Computed values

RhPtAl2 (space group P4/mmm) by SOGGA (remark: doubtful: the cell and its end members may not have kept one structure) => ΔE_mix vs. Pm-3m RhAl and Pm-3m PtAl -9.969 meV/atom